Simulation summary

r2SCAN meta-GGA run on Cu3Se2S2 (I213) finished: ΔE_f = -0.03 eV per atom